Crystal	Space group	Case	Functional	Remark	Log10 of the vacancies per host atom needed to trap half of the P (100 °C)	Log10 of the vacancies per host atom needed to trap half of the P (400 °C)	Log10 of the vacancies per host atom needed to trap half of the P (800 °C)
CuAl2	I4/mcm	P trapped at a vacancy of Al	PBEsol on rescaled r2SCAN geometries	not checked against measurements	-29.0	-16.2	-10.3
NiSi	Pnma, no. 62	V_Ni–P complex	r2SCAN+rVV10 on rescaled r2SCAN geometries	not checked against measurements	-28.0	-15.8	-10.2
TiSi₂	Fddd, no. 70	V_Si–P complex	r²SCAN	not checked against measurements; a lower, broken-up form of the interstitial isn't counted	-69.4	-38.3	-23.8
RuAl	Pm3̄m, no. 221	V_Ru–P complex	r2SCAN+rVV10 on rescaled r2SCAN geometries	not checked against measurements	-69.2	-39.0	-25.0
NiAl	Pm3̄m, no. 221	V_Al–P complex	RPBE on rescaled r2SCAN geometries	not checked against measurements; the lone vacancy reconstructs, with one Ni atom moved from its own site to a site of Al	-61.7	-33.6	-20.6
IrAl	Pm3̄m, no. 221	V_Ir–P complex	r2SCAN+rVV10 on rescaled r2SCAN geometries	not checked against measurements; the real crystal is probably full of vacancies, unlike this ideal one; the small cell strains the interstitial, raising its energy	-55.1	-30.6	-19.3